crystal; space group; case; theory; remark; result
aqueous cleavage of the Si-O bond of Si(CH2Cl)(OH)2-OSiH3 (a cluster model of a low-k film or a silane's monolayer) by HF; -; 3 additional explicit H₂O, etchant at 1 mol L⁻¹, associative reaction path; ωB97M-V/SMD//B3LYP-D4; this method missed its lab check; "gas-phase electronic component of the free-energy barrier at 25 °C 34.4 kJ mol⁻¹; solvation contribution to the Gibbs free energy of activation (implicit solvent, 25 °C) -40.9 kJ mol⁻¹; ΔZPVE term in ΔG‡ (25 °C) 6.4 kJ mol⁻¹; thermal enthalpy contribution to ΔG‡ at 25 °C -3.0 kJ mol⁻¹; −TΔS‡ at 25 °C 57.7 kJ mol⁻¹"
Li₂PdGa; F4̄3m; -; LAK; not checked against measurements; ρ₀λ figure of merit in the constant-mean-free-path approximation 8.17 ×10⁻¹⁶ Ω m²
Sb in place of one Al atom 5.4 Å below the Al-terminated Al3Ti(110) surface; -; -; RPBE on rescaled rev-vdW-DF2 geometries; the same calculation in rev-vdW-DF2 missed its lab check on pure metals; substitution energy E_sub with SbH₃ gas minus 3/2 H₂ as the Sb reservoir and solid Al as the Al reservoir -0.62 eV
(101)-oriented α-cristobalite SiO₂ with a single-silanol surface concentration of 4.9 × 10¹⁴ cm⁻²; -; "C atom (bonded to 3 H and C; one of 6 alike) of intact adsorbed La(iPrCp)3, at a coverage of 0.61/nm²"; HSE06 ΔSCF on r²SCAN+rVV10 geometries; its lab check passed, but had no case like this; E_B(C 1s) (adsorbate-free surface E_vac = 0, calibrated to one experimental line) 289.77 eV
(2×1) Si(001) with H termination everywhere else; -; band of the antisymmetric Si-H stretch of SiH3 bonded to Si (4 modes per cell) at the reacting site after the step Si2H6(g) → SiH3* + SiH3* (at the two atoms of one dimer (bare Si and bare Si)), simulation cell of 2.4 nm²; r²SCAN+rVV10; the product may have lower forms; "avg. bond length (stretching bonds) 1.486 angstrom; bond-projected interatomic force constant in Cartesian coordinates 16.5 eV/Å²"
amorphous InGaZnO4 of low density (5.24 g/cm³); -; "Zn atom (bonded to 3 O; to 4 O without the defect; 2.92 Å from the defect) at an O vacancy (charge 0; the missing O was bonded to 1 In and 2 Zn; nearest metals In at 1.7 Å, Zn at 1.7 Å, Zn at 2.9 Å, Ga at 3.1 Å and Ga at 3.3 Å)"; LAK on r²SCAN geometries; "such values missed their lab check; a learned potential made the glass"; QCC C_Q for Zn-67 53.2 MHz
the gas-phase dissociative electron attachment e⁻ + Me2O → CH2OMe⁻ (rearranged) + H; -; parent molecule: dimethyl ether; r²SCAN-D4//ωB97X-D3(BJ); not checked against measurements; 0 K thermochemical limit for the reaction 2.15 eV
clean (100) surface of TiN; -; "reaction [C2H6N]* + MoCp2H2 → H* + [C2H6N]MoH(C5H5)2 (MoCp2H2 = bis(cyclopentadienyl)dihydridomolybdenum) at a full inhibitor layer of bis(dimethylamino)dimethylsilane (bound by SiMe2(NMe2)2 → SiC4H12N* + C2H6N*; 1.1 per nm²), supercell area of 1.78 nm²"; r²SCAN+rVV10; "not checked against measurements; from a constrained structure, not a true saddle; the true top may be higher"; E_TS relative to the separated reactants 2.14 eV
one In atom filling a single Co vacancy 3.0 Å beneath the Co/Si-terminated (100) facet of CoSi; -; -; rev-vdW-DF2; "this method missed its lab check on pure metals; metastable, as a structure with a displaced host atom lies over 1 eV lower"; segregation energy ΔE_seg referenced to a like site 4.3 Å beneath the surface (negative values favour this site) -0.65 eV
isolated Ti adatom on Ir(111); -; non-reacted adsorption configuration; GGA-PBEsol; the same calculation in r2SCAN+rVV10 missed its lab check; adatom binding energy E_b, free-atom reference (positive = bound) 7.18 eV
reaction Ni(acac)2(g) + AlI3(g) + 5/2 H2(g) → NiAl(s) + 2 CH3CCC(CH3)O(g) + 2 H2O(g) + 3 HI(g); -; acac: acetylacetonate; r²SCAN+rVV10//rev-vdW-DF2; this method missed its lab check, putting depositions too far uphill; "electronic contribution to the reaction energy 5.69 eV; reaction free energy ΔG(T = 200 °C, p_i = 1 bar for each gas) 3.11 eV; reaction free energy ΔG(T = 300 °C, p_i = 1 bar for each gas) 2.59 eV; reaction free energy ΔG(T = 400 °C, p_i = 1 bar for each gas) 2.08 eV"
single Ag atom adsorbed on a suspended 2H-WSe₂ monolayer; -; -; HSE; such sites, shapes and spins missed their lab check; "Δz of Ag above the outermost atomic plane (q = 0) 2.34 angstrom; atomic charge of Ag by Bader partitioning, total charge 0 0.12 e; overall spin moment when the charge is -1 0.0 μB; nearest-neighbor Ag–Se distance in charge state -1 2.96 angstrom; Δz of Ag above the outermost atomic plane (q = -1) 2.33 angstrom; atomic charge of Ag by Bader partitioning, total charge -1 -0.12 e"
solid W(C8H10)(CO)3 (C8H10 has SMILES Cc1cccc(C)c1); -; molecular crystal, SG P21/m, 2 f.u./primitive cell, hypothetical packing modeled on the Cr analog; rev-vdW-DF2; "this method missed its lab check on differences between like compounds; melting and decomposition are ignored; this method overstates metal-organics' vapor pressures, on average over tenfold; this functional's sublimation energies depend on the pseudopotentials"; "log₁₀(P_sat/Pa) at 25 °C -3.1; log₁₀(P_sat/Pa) at 100 °C 0.7; log₁₀(P_sat/Pa) at 150 °C 2.5; log₁₀(P_sat/Pa) at 200 °C 3.9; temperature at which the vapour pressure of the solid reaches 1 Torr 412 K"
gas-phase reaction Sc(SiH3)3 → Sc(SiH3)2 + SiH3; -; -; PBE0-D3(BJ); -; "d(Sc-Si) to the leaving ligand in the reactant 2.722 angstrom; total bond order to the leaving ligand (Wiberg-Mayer analysis) 0.83; relaxed force constant of the bond that breaks 94 N/m; Bader charge of the leaving ligand in the reactant -0.56 e; vertical bond dissociation energy, electronic energy only 221 kJ mol⁻¹"
disordered RuO₂ on Ru(0001) with an OH density of 3.8 nm⁻² (ruthenium native-oxide model); -; "HfCl4 adsorbed on a full inhibitor layer of acetylacetone (enol) (bound by Hacac + OH* → C5H7O2* + H2O; 2.5 per nm²), less one molecule per cell,, supercell area of 1.57 nm²"; optB88-vdW//r²SCAN+rVV10; "not checked against measurements; its electronic state is in doubt; one patch of a glass that a learned potential made"; molecular adsorption energy (negative if bound) -1.95 eV
initially bare RuAl(110), after adsorbing 8.0 I per nm²; -; reaction I(g) → I(surface), 1.00 nm² cell; RPBE//r²SCAN+rVV10; "r2SCAN+rVV10 missed its lab check; r2SCAN+rVV10's magnetism here may be an artefact"; average reaction energy from zero to this coverage -1.99 eV
RhSi; P2₁3; native Si interstitial (Siᵢ); GGA-PBEsol; "the same calculation in r2SCAN missed its lab check on diffusion in compounds; its lowest form is Si on Rh's site plus Rh interstitial"; "E_mig 0.59 eV; activation energy for diffusion (formation + migration), stoichiometric crystal at 300 °C 5.80 eV; activation energy for migration, measured from the lowest-lying metastable configuration on the path 0.07 eV"
aqueous cleavage of the Si-O bond of Si(OSi(OH)3)F2-OSi(OH)3 (a cluster model of SiO2) by water; -; pure water, 3 explicit water molecules added, via the associative pathway; ωB97M-V/C-PCM//B3LYP-D4; this method missed its lab check; "effective activation Gibbs energy at 25 °C (maximum rise above the lowest preceding minimum, reactants included) 47.7 kJ mol⁻¹; log10 of the reaction rate per bond in 1/s from the Eyring equation for pure water at 25 °C 4.4"
the Al adatom on Al-terminated D022 Al3Hf(001); -; top atoms shifted to the lowest form found in the cut's own cell; RPBE; not checked against measurements; effective formation energy (stoichiometric bulk reference, 300 °C) 0.21 eV
a single Cu adatom on one layer of pseudomorphic Nb on W(110); -; -; transition-state theory on PBEsol with r²SCAN+rVV10's prefactor; "not checked against measurements; the added element's arrangement is assumed"; "single-path hopping rate in the most favorable direction at 25 °C 4.1e+07 s⁻¹; single-path hopping rate in the most favorable direction at 100 °C 3.2e+08 s⁻¹; single-path hopping rate in the most favorable direction at 250 °C 3.3e+09 s⁻¹; single-path hopping rate in the most favorable direction at 400 °C 1.2e+10 s⁻¹"
θ-TaN; P6̄m2; pair made of an O-for-N substitution and the N vacancy (ON–VN), in the lowest-lying minimum on its diffusion path; RPBE; "a rival form or path lies close; not checked against measurements"; "lowest principal elastic dipole moment (positive sign: defect expands the lattice) -0.2 eV; intermediate eigenvalue of the elastic dipole tensor (positive for lattice expansion) -0.2 eV; P_1 (elastic dipole principal values ordered P_1 ≥ P_2 ≥ P_3, positive for dilatation of the crystal) 4.1 eV"
the gas-phase reaction SiMe3(NiPr2) → SiHMe3 + iPrN=CMe2; -; -; transition-state theory on ωB97M-V//PBE0-D3(BJ); not checked against measurements; "log10[k∞(200 °C)/s⁻¹] -23.1; log10[k∞(300 °C)/s⁻¹] -16.8; log10[k∞(400 °C)/s⁻¹] -12.4"
monoclinic HfO₂; -; Cd-for-Hf substitution (CdHf), net magnetization 1 μB (q = -1), 0 μB (q = -2); r²SCAN; "one charge is never the lowest (negative U); the host also self-traps holes; such energies were too low in their lab check"; vertical optical transition energy for hole ionization at q = -1 1.35 eV
SiO₂/Si(001); -; Si dangling bond (backed by three Si, a model of the Pb1 centre) near the interface, 0.6 Å into the Si from interface 2, total charge 0, reaction: Si-H + NH3 → Si-NH2 + H2; r²SCAN; "one path at one site in one model; an end point may not be fully relaxed; the path dips below its start; not checked against measurements"; E_IS − [E(neutral passivated site) + E(NH₃, gas)] 0.92 eV